When Hf2TiTaN [P4/mmm] is calculated with DFT-r2SCAN, the colour CIELAB (L*) is 78, the colour CIELAB (a*) is -2, the colour CIELAB (b*) is 5 and the colour CIELAB (C*) is 5.